DFT results

Crystal & Space group & System & Theory & Remark & Result \\
\hline
rhombohedral MgCa₂Se₂F₂ & R-3m & - & DFT-r2SCAN & - & bulk elastic modulus 66 GPa \\
cubic Sn₆TiO₈ & F-43m & - & r²SCAN+rVV10 & - & net spin moment 0.00 μB per atom \\
monoclinic GaBeCuSe₃ & Cc & - & r²SCAN+rVV10 & - & formation energy per atom -0.66 eV/atom \\
triclinic Sn₇Zn₈Mg₈Ge₉AsN₃₁ & P1 & (101)-oriented surface & DFT-r2SCAN & may be polar & surface energy σ 1.60 J/m² \\